Computed values

Formula	Symmetry	Method	Remark	Energy of mixing from K5AuAs2 and K5AuP2 in the P63/mmc structure [meV/atom]
K5AuAsP	P63mc	HSE06+D3(BJ)	doubtful: it includes the strain energy of another functional's geometry	-0.291